First-principles data

A gain peak (mostly the antisymmetric C-H stretch of CH3 bonded to Si) in the infrared difference spectrum (after less before, reacting groups only, field normal to the surface, 20 cm-1 line width) of the step O-H* + SiMe2(NMe2)2 → O-SiMe2(NMe2)* + HNMe2 on (101) surface of α-cristobalite SiO2 with 4.9 Q³ silanols/nm² (simulation cell of 1.6 nm²) was studied in r²SCAN+rVV10 (remark: not checked against measurements; the product may have lower forms), where its ΔIIR gained per cell (equal-height single line) equals 8.8 km/mol.
Within r²SCAN+rVV10, a gain peak (mostly the Si-H stretch of SiH bonded to three Si) in the infrared difference spectrum (after less before, reacting groups only, field normal to the surface, 20 cm-1 line width) of the step Si-H* + Si(nPr)Cl3 → Si-Si(nPr)Cl2* + HCl on dimerized Si(100) slab (2×1 reconstruction, one terminal H per dimer atom) (simulation cell of 1.2 nm²) (remark: not checked against measurements; this method's intensities are noisy on Si and Ge, and weak ones by twofold or more; the product may have lower forms) is found to have a ΔIIR gained per cell (equal-height single line) of 12 km/mol.
A gain peak (mostly the antisymmetric N-H stretch of hydrogen-bonded NH2 bonded to Si) in the infrared difference spectrum (after less before, reacting groups only, field normal to the surface, 20 cm-1 line width) of the step N-MoF5* + NH3 → N-MoF4(NH2)* + HF (earlier: MoF6 binds at N-H and loses F as HF; one surface proton had also moved) on (0001)-oriented β-Si3N4 with 6.0 NH2 and 6.0 NH surface species per nm² (simulation cell of 1.5 nm²) was studied in r²SCAN+rVV10 (remark: not checked against measurements; the product may have lower forms), where its ΔIIR gained per cell (equal-height single line) equals 21 km/mol.
A gain peak (mostly the antisymmetric deformation of CH3 bonded to N) in the infrared difference spectrum (after less before, reacting groups only, field normal to the surface, 20 cm-1 line width) of the step SiMe3(NMe2) → SiMe3* + NMe2* on pristine (0001) facet of alpha-Al2O3 (simulation cell of 1.4 nm²) was studied in r²SCAN+rVV10 (remark: not checked against measurements; the product may have lower forms), where its ΔIIR gained per cell (equal-height single line) equals 7.2 km/mol.